DFT results

Q: What does HSE06@PBE give for the (100) surface plane of gallium aluminum phosphide (Ga2AlP3) (Imm2, orthorhombic) (thickness t = 5.8 Å)?
A: The theoretical band gap is 1.09 eV.